{"formula": "Ga5Hf3", "sg": "Pmmm", "xc": "GGA-PBEsol", "B_0 [GPa]": 116}
{"formula": "Cd3Mg2Ca", "sg": "P4/mmm", "xc": "optPBE-vdW", "B_0 [GPa]": 38}
{"formula": "Ag3Pd2La", "sg": "P6/mmm", "xc": "GGA-PBEsol", "B_0 [GPa]": 115}
{"formula": "AlRuBa2O6", "sg": "Fm-3m", "xc": "SevenNet-l3i5 (machine-learned potential)", "remark": "not the ground state", "B_0 [GPa]": 159}
{"formula": "Al2MoTi2", "sg": "C2/m", "xc": "GGA-PBEsol", "B_0 [GPa]": 138}
{"formula": "ordered Na0.5K0.5In0.5Ga0.5F3", "sg": "F-43m", "xc": "DFT-LDA", "B_0 [GPa]": 61}
{"formula": "In2S2Se", "sg": "Immm", "xc": "GGA-PBEsol", "B_0 [GPa]": 49}
{"formula": "Rh2IrHf", "sg": "P4/mmm", "xc": "PET-OMAD-S (machine-learned potential)", "B_0 [GPa]": 244}
{"formula": "AgCu3Ni", "sg": "Cm", "xc": "GGA-PBEsol", "B_0 [GPa]": 166}
{"formula": "AlPt2Fe2", "sg": "C2/m", "xc": "EAM (force field)", "B_0 [GPa]": 184}
{"formula": "ordered AgZnInSe2.5S0.5", "sg": "P1", "xc": "SevenNet-0+D3(BJ) (machine-learned potential)", "B_0 [GPa]": 52}
{"formula": "Pt2CuAl", "sg": "I4/mmm", "xc": "GGA-PBEsol", "B_0 [GPa]": 221}
{"formula": "Zn2PdRu", "sg": "Fm-3m", "xc": "HSE", "B_0 [GPa]": 174}
{"formula": "HfY2C3", "sg": "I4/mmm", "xc": "GGA-PBEsol", "B_0 [GPa]": 157}
{"formula": "Ag6IrSc", "sg": "Fm-3m", "xc": "GGA-PBEsol", "B_0 [GPa]": 136}
{"formula": "Cs2Ge2O3", "sg": "R-3m", "xc": "GAM", "B_0 [GPa]": 23}